Computed values

[rev-vdW-DF2] WO2Br2* on W(110) (remark: this method missed its lab check; a bond is so stretched that an adsorbate may be little more than its pieces): binding energy to the surface (negative if bound) = -4.77 eV, E_f (vs. W(s), HBr(g), H2O(g), H2(g)) = -5.63 eV
[PBEsol on rescaled r²SCAN geometries] Ru (P6_3/mmc, #194), freestanding 0.94-nm-thick (10-10)-oriented thin film, 8 atomic layers, both surfaces Ru-terminated and cleaved 0.78 Å above the next layer, T = 300 K, transport along [0001] (remark: not checked against measurements; functionals differ widely on its moments): width-normalised ballistic conductance for a chemical potential shift of -0.2 eV = 12.6 G₀/nm, width-normalised ballistic conductance for a chemical potential shift of -0.1 eV = 14.1 G₀/nm, width-normalised ballistic conductance for a chemical potential shift of +0.1 eV = 16.8 G₀/nm, width-normalised ballistic conductance for a chemical potential shift of +0.2 eV = 17.6 G₀/nm
[rev-vdW-DF2] bond scission of adsorbed CH3C(CH3)OH that gives CH3C(CH2)OH* and H* on rhodium (111): C-H bond length in the transition state (breaking bond) = 1.46 Å, imaginary frequency of the transition state (magnitude, rigid slab) = 856 cm⁻¹, q_ads(TS), net Bader charge = -0.03 e, change in forward activation energy on including zero-point energy = -0.14 eV
[harmonic transition-state theory on optB88-vdW//rev-vdW-DF2] decomposition of the SiBr adsorbate to Br and Si adatoms on molybdenum (110) (remark: the same calculation in rev-vdW-DF2 missed its lab check on barriers; the saddle is mainly another motion than the bond's breaking): log₁₀ of the forward rate constant kf (s⁻¹) at 200 °C = 9.6, log₁₀ of the forward rate constant kf (s⁻¹) at 300 °C = 10.1, log₁₀ of the forward rate constant kf (s⁻¹) at 400 °C = 10.4, log10 of the backward rate constant in site⁻¹ s⁻¹ at 300 °C and unit coverages = 1.6
[PBEsol] Al8Mo3 (C2/m, #12), aluminum vacancy, beta = 101° (remark: the same calculation in r2SCAN missed its lab check on diffusion in compounds; the path runs obliquely to this direction): migration energy Em (∥ c) = 1.03 eV, defect formation energy plus migration barrier along the c axis, stoichiometric crystal at 300 °C = 3.14 eV
[transition-state theory on RPBE//r²SCAN+rVV10] non-crystalline SiO2 with 4.1 F atoms per square nanometre, ligand transfer F* + SiHCl(CH3)2 → Cl* + SiHF(CH3)2, which hands Cl to a top Si atom (originally bonded to 3 O and 1 F), 1.45 nm² surface cell (remark: r2SCAN+rVV10 missed its lab check on barriers; one patch of a glass that a learned potential made): common logarithm of the reaction frequency per free site in s⁻¹ at 150 °C, gas supplied at 1 Torr = -26.9, common logarithm of the reaction frequency per free site in s⁻¹ at 250 °C, gas supplied at 1 Torr = -21.7, common logarithm of the reaction frequency per free site in s⁻¹ at 350 °C, gas supplied at 1 Torr = -18.2
[HSE06-D3(BJ)//r²SCAN+rVV10] amorphous TiO2 film surface with an areal OH density of 4.1/nm², reaction O-H* + Ti(NMe2)4 → O-Ti(NMe2)3* + HNMe2 (Ti(NMe2)4 = tetrakis(dimethylamido)titanium) at a full inhibitor layer of aniline (bound by aniline + OH* → C6H6N* + H2O; 2.7 per nm²), 1.46 nm² supercell (remark: not checked against measurements; a surface atom is drawn up, over an unknown barrier; one patch of a glass that a learned potential made): ΔE_rxn (separated reactants → adsorbed products) = -1.59 eV, energy of the separated products relative to the separated reactants = -0.36 eV
[r2SCAN] (Li, Zr) co-doped layered hexagonal GaN with 2.08% Li and 4.17% Zr on the cation sites, layers held flat, no applied stress, one SQS realization with cell contents Ga45Zr2LiN48 (remark: not checked against measurements): a-axis lattice constant = 3.321 Å, c-axis lattice constant = 4.748 Å
[r²SCAN on r²SCAN+rVV10 geometries] bare C54-TiSi2(001), Si atom (bonded to N and 3 C; one of 2 alike) of intact adsorbed SiMe3(NHSiMe3), coverage 0.64 per nm² (remark: the thin slab distorts; the surface is metastable, as it has a lower form; a bond of the surface opens): ground-state Bader charge of Si = 2.88 e
[r²SCAN+rVV10] Zn2SiO4 glass, reaction Si-O + H2O → Si-OH + H-O of one molecule with one Si-O bond, for one 1.6 Å Si–O bond chosen for a low-energy transition state, attacked Si bonded to 4 O, leaving O bonded to 1 Si and 1 Zn with a bond angle of 109° (remark: a learned potential made the glass; other bonds change too): zero-point correction ΔE_ZPE for the intact molecule adjacent to the bond before reaction (vs. isolated molecule and pristine glass) = 0.12 eV, zero-point energy correction to the reaction energy (relative to the free gas and the empty glass) = 0.12 eV
[HISS] O interstitial in 3:1:2 (In:Ga:Zn) amorphous In-Ga-Zn oxide, at a site where it rests at charge 0 as a peroxide ion, with O bonded to Ga at 1.92 Å, Zn at 1.98 Å, and O bonded to Ga at 2.02 Å, Ga at 2.09 Å, Fermi level at the conduction band minimum, against ½O2 (remark: a learned potential made the glass; not checked against measurements, and a related check on crystals missed; one site in one model): energy of formation for charge state 0 = 0.79 eV, energy of formation for charge state -2 = -1.08 eV
[r²SCAN-D4/SMD//B3LYP-D4] OH⁻-induced splitting of Si(OH)3-NHBH2 (SiBN model cluster) at its Si–N bond under aqueous conditions, 3 additional explicit H₂O, etchant at 1 mol L⁻¹, associative reaction path (remark: this method missed its lab check; the change with temperature is unreliable; ωB97M-V's Si-N barriers are far below those from measured etch rates): base-10 logarithm of the per-bond Eyring rate in s⁻¹ at 80 °C and an etchant concentration of 1 mol L⁻¹ = 1.9
[LAK ΔSCF on r²SCAN geometries] non-crystalline In–Ga–Zn oxide with [In]:[Ga]:[Zn] = 1:3:2, Ga atom (neighbours O at 1.87, 1.89 and 1.90 Å; H at 1.56 Å; nearest metal Ga at 2.93 Å; 1.56 Å from the defect) at an O vacancy holding two H (charge +2; as one H on metal and a hydroxyl; the missing O was bonded to 1 In, 1 Ga and 2 Zn; nearest metals Ga at 1.7 Å, Zn at 2.1 Å, Zn at 2.3 Å, In at 2.8 Å and Ga at 3.5 Å) (remark: not checked against measurements; a learned potential made the glass; without the cell's charged background, about 0.2 eV higher per unit of positive charge): EB(Ga 2p) − ⟨EB(Ga 2p, defect-free film)⟩ = 0.77 eV
[r²SCAN+rVV10] Si-substituted ZrO2 (monoclinic, P21/c) with a Si cation fraction of 6.25%, in-plane lattice fixed to the polar phase's (001) plane at 0% biaxial strain, most stable orientation of this phase, one Zr30Si2O64 special quasirandom structure (remark: not checked against measurements): theoretical band-gap energy (counting any defect levels) = 4.29 eV
[PBEsol at r²SCAN's lattice] 4H-SiC (P63mc), P on C's site next to interstitial C, 4H polytype, charge -1, C1 symmetry: C-C bond distance at the defect site = 1.455 Å
[r2SCAN] amorphous In-W oxide (In:W = 5:1) (remark: a learned potential made the glass; not checked against measurements): average effective electron mass = 0.343 m₀, optical dielectric constant = 4.26, density = 6.73 g/cm³
[ωB97M-V//ωB97X-D3(BJ)] the gas-phase dissociation BS⁻ → B⁻ + S (remark: not checked against measurements): energy change on dissociation at 0 K = 7.82 eV
[harmonic transition-state theory on RPBE//rev-vdW-DF2] reaction Mo((CH3)3CNH)(NH)* + H* → Mo(NH)* + (CH3)3CNH2* on Mo/N-terminated β-Mo2N(001) (remark: the program warned about an electronic state; only an estimate, as no saddle converged): log10 of the backward rate constant in site⁻¹ s⁻¹ at 300 °C and unit coverages = 1.7
[HSE06-D3(BJ) on r²SCAN+rVV10 geometries] antiparallel bilayer of GaSe-type AlS on H-MoTe2 in AbA AccA stacking, anion positions in capital letters, lowest plane first, strained to remove the lattice mismatch (remark: not checked against measurements): potential step (top vacuum minus bottom vacuum) = 32.1 mV
[rev-vdW-DF2] Ni/Si-terminated NiSi(111) with adsorbed PF3 (remark: this method missed its lab check on binding energies): Gibbs adsorption energy within the harmonic approximation at 200 °C and 10 Pa = 0.43 eV, Gibbs adsorption energy within the harmonic approximation at 300 °C and 10 Pa = 0.67 eV, Gibbs adsorption energy within the harmonic approximation at 400 °C and 10 Pa = 0.92 eV
[HSE06 on r²SCAN geometries] amorphous ternary oxide containing indium and gallium in a mole ratio of 1 to 2, O atom (bonded to 2 In and 1 Ga at 2.02 to 2.07 Å), quenched structure 1, no defects (remark: such values missed their lab check; a learned potential made the glass): C_Q (e²qQ/h) of ¹⁷O = 5.63 MHz
[scalar-relativistic Hartree-Fock] neutral Y atom interacting with a neutral In atom in vacuum, lowest potential curve found, separated-atom asymptote set to zero (remark: not checked against measurements): interatomic potential at 2.2 Å = 3.082 eV, interatomic potential at 2.4 Å = 1.155 eV, interatomic potential at 2.6 Å = 0.032 eV
[transition-state theory on HSE06-D3(BJ)//r²SCAN+rVV10] H/Si(100)-(2×1) with H-Si-Si-H dimers, etch step (*O)2(*SiH)SiH + HCl(g) → (*O)(*SiH)SiHCl + *OH (HCl breaking the Si-O back bond; O inserted in two of its back bonds), 1.18 nm² surface cell (remark: r2SCAN+rVV10 missed its lab check on barriers): decadic logarithm of the barrier-crossing frequency per vacant site in s⁻¹ from the gas at 1 Torr and 25 °C = -4.2, decadic logarithm of the barrier-crossing frequency per vacant site in s⁻¹ from the gas at 1 Torr and 250 °C = -1.4, decadic logarithm of the barrier-crossing frequency per vacant site in s⁻¹ from the gas at 1 Torr and 600 °C = 0.1, decadic logarithm of the barrier-crossing rate constant in s⁻¹ from the adsorbed state at 25 °C = 0.5, decadic logarithm of the barrier-crossing rate constant in s⁻¹ from the adsorbed state at 250 °C = 5.3, decadic logarithm of the barrier-crossing rate constant in s⁻¹ from the adsorbed state at 600 °C = 7.8
[r²SCAN+rVV10] AlMe2Cl adsorbed on Ge(111), with one Cl on each top Ge atom, coverage 0.80 per nm², intact (remark: not checked against measurements; counts from the monomer, though the vapour can be largely dimers): ΔE_ads (negative means binding) = -0.38 eV
[r²SCAN on r²SCAN+rVV10 geometries] substrate-free Hf0.5Zr0.5O2 film 6 cation layers thick, cut parallel to the (100) plane of the monoclinic P21/c crystal, alternating Hf/Zr layers, coverage of 1 HCl per 27 Å² surface cell on each side (remark: not checked against measurements): surface energy γ (mean of both faces, relative to the crystal and free HCl at 0 K) = 0.70 J m-2, ΔE vs. bulk m-phase (P21/c) and free HCl at 0 K = 198.8 meV per cation, average adsorption energy E_ads per HCl molecule, referenced to the clean slab (negative if favourable) = -1.951 eV
[TASK] oxygen vacancy (V_O) in the vicinity of the Al2O3/Al0.25Ga0.75N(0001) interface, a-Al2O3/Al0.25Ga0.75N(000-1) N-face, interface 2, 4.7 Å into the a-Al2O3, site bonded to 3 Al (remark: one site in one model; the same calculation in HSE06 missed its lab check): (+1/0) charge transition level above the VBM of Al0.25Ga0.75N = 2.70 eV
[r²SCAN + spin-orbit coupling] Y2Pd2In (P4/mbm), r2SCAN structure: ballistic conductance per unit area across the (001) plane = 0.419 ×10¹⁵ S/m², ballistic conductance per unit area across the (100) plane = 0.322 ×10¹⁵ S/m², ballistic conductance per unit area across the (110) plane = 0.323 ×10¹⁵ S/m², ballistic conductance per unit area across the (101) plane = 0.430 ×10¹⁵ S/m², ballistic conductance per unit area across the (111) plane = 0.431 ×10¹⁵ S/m²
[HSE06 + transition-state theory with r²SCAN prefactors] interstitial H in amorphous InGaZnO4 (cooled at 270 K/ps), 168-atom sample no. 5 (remark: a learned potential made the glass; the activation energy is too high, to judge by measurements; the highest saddle's energy is only estimated): log10 D (cm²/s) at 100 °C, q = +1 = -14.9, log10 D (cm²/s) at 200 °C, q = +1 = -12.1, log10 D (cm²/s) at 300 °C, q = +1 = -10.3, log10 D (cm²/s) at 400 °C, q = +1 = -9.0
[HISS] β-Si3N4, interstitial hydrogen atom, spin state with total moment 1 μB for defect charge 0 and 0 μB for defect charge -1, metastable form of the defect at charge -1 (remark: one charge is never the lowest (negative U); this method missed its lab check): acceptor level (0/−) above Ev = 3.42 eV, acceptor level (0/−) below Ec = 3.21 eV
[HSE06 on r²SCAN geometries] amorphous ternary oxide containing gallium and zinc in a mole ratio of 5 to 1, O atom (neighbours Ga at 1.90 Å (which has 4 O), Ga at 1.90 Å (3 O), Ga at 2.01 Å (5 O); 2.61 Å from the defect) at an O vacancy (charge +1; the missing O was bonded to 1 Ga and 2 Zn; nearest metals Ga at 1.9 Å, Zn at 2.3 Å, Zn at 2.5 Å, Ga at 3.3 Å and Ga at 3.5 Å) (remark: a learned potential made the glass; this form is never the stable one in HSE06): site-projected s spin magnetisation (PAW sphere) = 0.008 electrons, p-orbital spin population in the atom's PAW sphere = 0.056 electrons
[LAK] LaPdSb (P63/mmc), r2SCAN structure (remark: without dispersion, so weakly bound layers or chains may lie too far apart): (ρ₀λ)_a, constant mean free path = 103 ×10⁻¹⁶ Ω m², (ρ₀λ)_c, constant mean free path = 383 ×10⁻¹⁶ Ω m², ρλ (constant λ, from direction-averaged σ) = 136 ×10⁻¹⁶ Ω m²
[transition-state theory on rev-vdW-DF2//r²SCAN+rVV10] amorphous Ta2O5 film surface with an areal OH density of 4.7/nm², reaction [C2H5O]* + MoCl5 → Cl* + [C2H5O]MoCl4 at a full inhibitor layer of ethanol (bound by EtOH + OH* → C2H5O* + H2O; 4.7 per nm²), supercell area 1.27 nm², p_gas = 10 Pa (remark: not checked against measurements; in the adsorbed product the ligand only bridges to the surface; one patch of a glass that a learned potential made; the slab has a lower form; with estimated vibrations): −kB d ln k_des/d(1/T) of the gaseous product at 400 °C = 0.75 eV, 400 °C desorption rate constant of the gaseous product, as log10(k/s⁻¹) = 12.8